Nb8RuAl3C4 in Imm2, neutral C vacancy (site 2 of 2), 32-atom cell, from the pure elements
functional: rMS-RPBEl
remark: doubtful: it includes the strain energy of another functional's geometry
defect formation enthalpy ΔH_f: 2.60 eV

Hf₃P in Cmcm, neutral vacant P site, 24-atom host supercell, Hf-rich regime
functional: DFT-PBEsol
defect formation enthalpy ΔH_f: 1.35 eV

La5Pt2Sn in Fmmm, neutral La vacancy (site 1 of 3), 32-atom cell, from the pure elements
functional: r²SCAN+SOC
remark: doubtful: it includes the strain energy of another functional's geometry
defect formation enthalpy ΔH_f: 1.11 eV

NbO₇Y₃ in C222₁, neutral vacant Nb site, 44-atom simulation cell, with respect to the elemental phases
functional: DFT-PBEsol
defect formation enthalpy ΔH_f: 16.17 eV